Calculated properties

At the r2SCAN+D3(BJ) level, nitrogen substituting for oxygen (N_O) in orthorhombic TeOF₂ [Pca2₁, #29] (25% N doping) shows a total spin magnetic moment of the cell of 1 μ_B and a largest local spin magnetic moment μ_spin of 0.329 μ_B.
According to PBEsol, a neutral vacant iodine site (Va_I) in orthorhombic LiH₂SeI [Pmma, #51] (supercell size: 40 atoms) has a total spin magnetic moment of the cell of 1 μ_B and a largest local spin magnetic moment μ_spin of 0.062 μ_B.
At the BEEF-vdW level, Ge substituting for P (site 2 of 2) in MgCu2P2O8 [P1] (1 in 8) shows a total spin magnetic moment of the cell of 1 μ_B and a largest local spin magnetic moment μ_spin of 0.624 μ_B.
According to r2SCAN+D3(BJ)-ATM, a neutral vacant copper site (Va_Cu) in cubic CaCu₃Sn₄O₁₂ [Im3̄, #204] (supercell size: 40 atoms) has a total spin magnetic moment of the cell of 3 μ_B and a largest local spin magnetic moment μ_spin of 0.678 μ_B.
According to EV93, Ba substituting for Rb in RbKCa2Sb2 [P4mm] (1 in 4) (remark: doubtful) has a total spin magnetic moment of the cell of 1 μ_B.
At the PBEsol level, a neutral Si vacancy in MgZn3Si2O8 [C2] (28-atom cell) shows a total spin magnetic moment of the cell of 4 μ_B and a largest local spin magnetic moment μ_spin of 0.680 μ_B.
At the r2SCAN+D3(BJ) level, a neutral Ge vacancy in WGeAs [C2/m] (36-atom cell) (remark: doubtful: the moment doesn't fit the electron count, so bands are partly filled on this k-mesh) shows a total spin magnetic moment of the cell of 1.184 μ_B and a largest local spin magnetic moment μ_spin of 0.432 μ_B.
According to r²SCAN, a neutral vacant sodium site (Va_Na) in a sheet of NaTaOCl₄ (supercell size: 28 atoms) has a total spin magnetic moment of the cell of 1 μ_B and a largest local spin magnetic moment μ_spin of 0.068 μ_B.
At the PBEsol+SOC level, rhenium substituting for zirconium (Re_Zr) in c-Zr₃N₄ [I4̄3d, #220] (1/12 substitution) (remark: doubtful: the moment doesn't fit the electron count, so bands are partly filled on this k-mesh) shows a total spin magnetic moment of the cell of 0.846 μ_B, a largest local spin magnetic moment μ_spin of 0.418 μ_B and a maximum absolute local orbital moment of 0.055 μ_B.
At the PBEsol level, a neutral Na interstitial in Na3LaCl6 [R-3] (30-atom cell) (remark: doubtful: the moment doesn't fit the electron count, so bands are partly filled on this k-mesh) shows a total spin magnetic moment of the cell of 0.875 μ_B and a largest local spin magnetic moment μ_spin of 0.225 μ_B.
At the PBEsol+SOC level, hydrogen substituting for oxygen (H_O) (site 3 of 3) in orthorhombic MgSeO₄ [Pnma, #62] (1/32 substitution) shows a total spin magnetic moment of the cell of 1 μ_B, a largest local spin magnetic moment μ_spin of 0.271 μ_B and a maximum absolute local orbital moment of 0.002 μ_B.
According to LDA, a neutral lithium interstitial (Liᵢ) in monoclinic Pb₇S₂Se₂Te₃ [C2/m, #12] (supercell size: 42 atoms) (remark: doubtful) has a total spin magnetic moment of the cell of 0.005 μ_B and a largest local spin magnetic moment μ_spin of 0.001 μ_B.